Formula  Symmetry  Functional  Result
ZnCr2O(PO4)2  Pnma  r²SCAN+U shifted to the HSE06 gap  refractive index at 589 nm (along a) 1.87; refractive index at 589 nm (along b) 1.87; refractive index at 589 nm (along c) 1.81
CaMg9Ga3  C2/m  r2SCAN  plasma frequency 5.16 eV; rms Fermi velocity 7.47 ×10⁵ m/s; resistivity times mean free path 15.1 ×10⁻¹⁶ Ω m²; lowest plasma frequency 4.58 eV; highest plasma frequency 6.15 eV; resistivity times mean free path along best axis 12.0 ×10⁻¹⁶ Ω m²
RbTlCuBr4  P-1  HSE06  calculated least direct gap 1.67 eV; calculated band gap with spin-orbit coupling 1.51 eV
Ca<sub>2</sub>Bi<sub>10</sub>O<sub>17</sub>  P1  r²SCAN+rVV10  mean Bader basin volume (Ca) 12.0 Å³; mean Bader basin volume (Bi) 21.3 Å³; mean Bader basin volume (O) 14.5 Å³
KMnCmWO<sub>6</sub>  P2<sub>1</sub>  HSE06  calculated band gap 3.09 eV
ZnTiO<sub>3</sub>  Cmc2<sub>1</sub>  r2SCAN  hydrostatic bulk modulus 163 GPa
Rb2TaBr5Cl  I4mm  r²SCAN+rVV10  Neel temperature 13 K; mean field temperature 31 K; Curie Weiss temperature -29 K; magnon bandwidth 16 meV; fastest magnon speed 13 km/s
VSe<sub>4</sub>I  C2/c  r²SCAN+rVV10  volume 27.6 Å³/atom